| compound | space group | functional | mean bond length between the Al site and its 7 nearest neighbours [angstrom] |
|---|---|---|---|
| LaAlSe₂ | P2₁ | r²SCAN | 3.017 |